Computed values

crystal & system & functional & remark & result \\
\hline
gaseous AuCl(PMe3) & name: chloro(trimethylphosphine)gold & PBE0-D3(BJ)//ωB97X-D3(BJ) & not checked against measurements & VIE 8.90 eV; adiabatic IP 8.68 eV \\
gaseous Al(NMe2)3 & name: tris(dimethylamido)aluminium & PBE0-D3(BJ)//ωB97X-D3(BJ) & - & VIE 7.45 eV \\
gaseous LuO & name: lutetium monoxide & B2GP-PLYP-D3(BJ)//ωB97X-D3(BJ) & not checked against measurements & VIE 6.79 eV; adiabatic IP 6.82 eV; EA_v 1.43 eV; EA (adiabatic) 1.52 eV; vertical photodetachment energy of the anion 1.51 eV \\
gaseous PO(OMe)2 & name: dimethoxooxophosphorus & CCSD(T)//ωB97X-D3(BJ) & not checked against measurements & VIE 8.74 eV; adiabatic IP 7.26 eV; EA_v 1.22 eV; EA (adiabatic) 2.29 eV; vertical photodetachment energy of the anion 3.26 eV \\
gaseous MoSF & name: fluorosulfidomolybdenum & PBE0-D3(BJ)//ωB97X-D3(BJ) & not checked against measurements & VIE 8.75 eV; adiabatic IP 8.49 eV; EA_v 1.30 eV \\
gaseous InCl2(OtBu) & name: (tert-butoxo)dichloroindium & r2SCAN-D4//ωB97X-D3(BJ) & not checked against measurements & VIE 9.66 eV; EA_v 0.81 eV; EA (adiabatic) 2.16 eV; vertical photodetachment energy of the anion 3.24 eV \\
gaseous W(CO)(PH3) & name: carbonyl(phosphine)tungsten & CCSD(T)//ωB97X-D3(BJ) & not checked against measurements & VIE 6.78 eV; adiabatic IP 6.25 eV; EA_v 1.30 eV; EA (adiabatic) 1.37 eV; vertical photodetachment energy of the anion 1.42 eV \\
gaseous VCl3(SH) & name: trichloro(sulfanyl)vanadium & r2SCAN-D4//ωB97X-D3(BJ) & not checked against measurements & VIE 8.70 eV; adiabatic IP 8.63 eV; EA_v 2.76 eV; EA (adiabatic) 3.24 eV; vertical photodetachment energy of the anion 3.52 eV \\
gaseous MoH6 & name: molybdenum hexahydride & r2SCAN-D4//ωB97X-D3(BJ) & not checked against measurements & VIE 10.54 eV; AIE (cation rearranges) 7.84 eV; EA_v 0.76 eV; EA (adiabatic) 1.46 eV; vertical photodetachment energy of the anion 2.59 eV \\
gaseous FeCp & name: (cyclopentadienyl)iron & B2GP-PLYP-D3(BJ)//ωB97X-D3(BJ) & a ground state's spin is unsure & VIE 6.83 eV \\
gaseous Pd(PF3)2 & name: bis(trifluorophosphine)palladium & ωB97M-V//ωB97X-D3(BJ) & not checked against measurements & VIE 9.20 eV; adiabatic IP 8.34 eV; EA_v 0.37 eV; EA (adiabatic) 0.68 eV; vertical photodetachment energy of the anion 0.99 eV \\
gaseous NiCl2(py) & name: dichloro(pyridine)nickel & ωB97M-V//ωB97X-D3(BJ) & not checked against measurements & VIE 9.90 eV; EA_v 1.82 eV; EA (adiabatic) 1.93 eV; vertical photodetachment energy of the anion 2.06 eV \\
gaseous Rh(NH2)3 & name: triamidorhodium & PBE0-D3(BJ)//ωB97X-D3(BJ) & not checked against measurements & VIE 7.73 eV; adiabatic IP 7.75 eV; EA (adiabatic) 0.53 eV; vertical photodetachment energy of the anion 1.51 eV \\
gaseous Rh(NH2)2 & name: diamidorhodium & PBE0-D3(BJ)//ωB97X-D3(BJ) & not checked against measurements & VIE 7.81 eV; EA_v 0.98 eV \\
gaseous Ta(NtBu)(OH)3 & name: (tert-butylimido)trihydroxotantalum & ωB97M-V//ωB97X-D3(BJ) & not checked against measurements & VIE 8.95 eV; adiabatic IP 8.05 eV \\
gaseous Si(NH2)4 & name: tetraaminosilane & CCSD(T)//ωB97X-D3(BJ) & not checked against measurements & VIE 9.32 eV; adiabatic IP 8.61 eV \\